Computed values

Calculations on vanadium-site Nb (Nb(V)) in Cu3Au-type VIr3 (site fraction 1/8) with DFT-r2SCAN yield a density of states N(E) averaged over approximately E_F ± 0.4 eV of 0.553 states/eV per atom.
Calculations on Ge-site Si (Si(Ge)) in Ca2 Ge3 Pt1 in P6/mmm (site fraction 1/12) with DFT-HSE06 yield a density of states N(E) averaged over approximately E_F ± 0.4 eV of 0.201 states/eV per atom.
Calculations on Al1 Ga1 La2 Si4 in Amm2 with DFT-r2SCAN yield a density of states N(E) averaged over approximately E_F ± 0.4 eV of 0.427 states/eV per atom.
With MS-B86bl, we obtain for Si-site Al (Al(Si)) in C1 N1 Si2 Ti4 in P-3m1 (site fraction 1/8) a density of states N(E) averaged over approximately E_F ± 0.4 eV of 0.393 states/eV per atom.
With SOGGA, we obtain for Al-site Sn (Sn(Al)) in Al1 Au2 Pd2 in I4/mmm (site fraction 1/5) a density of states N(E) averaged over approximately E_F ± 0.4 eV of 0.320 states/eV per atom.
With DFT-HSE06, we obtain for a neutral N monovacancy (V(N)) (site 1 of 6) in C1 Hf3 N6 Zr4 in P1 (simulation box of 28 atoms) a density of states N(E) averaged over approximately E_F ± 0.4 eV of 0.264 states/eV per atom.
Calculations on N substituting for S (site 4 of 4) in In3GaS4Te2 in Cm (1 in 12) with DFT-r2SCAN yield a density of states N(E) averaged over approximately E_F ± 0.4 eV of 0.138 states/eV per atom.
With DFT-r2SCAN, we obtain for Fe-site Ni (Ni(Fe)) in Fe4 Rh1 Ta1 in F-43m (site fraction 1/16) a density of states N(E) averaged over approximately E_F ± 0.4 eV of 0.821 states/eV per atom, a spin polarisation of the electronic states near the Fermi level of -36.61 %, a total magnetization of the cell of 35.34 μB and a maximum local spin moment of 2.452 μB.
Calculations on Sc5Si6 in P2/m with DFT-HSE06 yield a density of states N(E) averaged over approximately E_F ± 0.4 eV of 0.333 states/eV per atom.
With r²SCAN+D3(BJ)-ATM, we obtain for Ge2 Mg1 Ru2 in P4/mbm a density of states N(E) averaged over approximately E_F ± 0.4 eV of 0.351 states/eV per atom.
With DFT-PBEsol, we obtain for Cu-site Mn (Mn(Cu)) in Ag1 Cu4 in C2/m (site fraction 1/24) a density of states N(E) averaged over approximately E_F ± 0.4 eV of 0.322 states/eV per atom, a spin polarisation of the electronic states near the Fermi level of -11.37 %, a total magnetization of the cell of 3.912 μB and a maximum local spin moment of 3.677 μB.
With DFT-r2SCAN, we obtain for Cu1 F6 Fr2 in Fm-3m a density of states N(E) averaged over approximately E_F ± 0.4 eV of 0.312 states/eV per atom, a spin polarisation of the electronic states near the Fermi level of 99.75 % and a maximum local spin moment of 0.623 μB.
With M11-L, we obtain for hexagonal chromium heminitride a density of states N(E) averaged over approximately E_F ± 0.4 eV of 1.129 states/eV per atom.
Calculations on Co-site Mn (Mn(Co)) (next to 5 Co and 8 Fe) in Co4 Fe6 Ni1 Pd1 in P4mm (25% Mn substitution) with AM05 yield a density of states N(E) averaged over approximately E_F ± 0.4 eV of 1.100 states/eV per atom, a spin polarisation of the electronic states near the Fermi level of -38.87 %, a total magnetization of the cell of 22.38 μB and a maximum local spin moment of 2.803 μB.
Calculations on a neutral Ir vacancy in LaIr2GeSi in I4mm (25-atom cell) with vdW-DF-cx yield a density of states N(E) averaged over approximately E_F ± 0.4 eV of 0.429 states/eV per atom.
Calculations on a neutral Ni-on-Al antisite (Ni(Al)) in Al1 Ni1 Rh2 in P4/mmm (simulation box of 32 atoms) with DFT-r2SCAN yield a density of states N(E) averaged over approximately E_F ± 0.4 eV of 0.777 states/eV per atom, a spin polarisation of the electronic states near the Fermi level of -28.22 %, a total magnetization of the cell of 16.11 μB and a maximum local spin moment of 1.058 μB.